First-principles data

When monoclinic BaAgF6(010) (C2/m, #12) (11.5 Å thick layer) is calculated with HSE06 (remark: doubtful: it includes the strain energy of another functional's geometry), the surface energy is 0.14 J/m2. We ran LDA on orthorhombic Sc2In2GaN5(010) (Immm, #71) (9.1 Å thick layer) (remark: doubtful: it includes the strain energy of another functional's geometry) and found that its surface energy is 1.17 J/m2. We ran PET-OMat-S+D3(BJ) (machine-learned potential) on tetragonal Al2CS(110) (I-42d, #122) (7.1 Å thick layer) and found that its surface energy is 1.76 J/m2. We ran PBEsol on cubic CsBaIrH6(110) (F-43m, #216) (5.8 Å thick layer) and found that its surface energy is 0.18 J/m2. When monoclinic LiAuP2(010) (C2/m, #12) (11.3 Å thick layer) is calculated with PET-OMat-S (machine-learned potential), the surface energy is 0.65 J/m2. We ran GAM on orthorhombic Co2Pt2Cu(010) (Imm2, #44) (5.4 Å thick layer) (remark: doubtful: it includes the strain energy of another functional's geometry) and found that its surface energy is 1.82 J/m2. We ran HISS on orthorhombic MnFeB2(010) (Amm2, #38) (5.8 Å thick layer) (remark: doubtful: it includes the strain energy of another functional's geometry) and found that its surface energy is 2.78 J/m2. We ran MS0 on the (100) surface of Co2Cu5 (Immm) (4.9 Å film) (remark: doubtful: it includes the strain energy of another functional's geometry) and found that its surface energy is 1.85 J/m2. We ran HSE06 on tetragonal MnFe2Ni2(110) (P4/mmm, #123) (5.2 Å thick layer) (remark: doubtful: it includes the strain energy of another functional's geometry) and found that its surface energy is 1.67 J/m2. We ran PBEsol on orthorhombic In2TeS(110) (Pmn21, #31) (15.6 Å thick layer) and found that its surface energy is 0.23 J/m2. When the (010) face of monoclinic FeNb2O6 (iron(II) niobate) (C2/m, #12) (3.7 Å thick layer) is calculated with r²SCAN+rVV10, the surface energy is 0.92 J/m2. We ran PBEsol on the (001) surface of monoclinic wolframite-type CuWO4 (P2/c) (7.5 Å film) (remark: not the ground state) and found that its surface energy is 0.92 J/m2.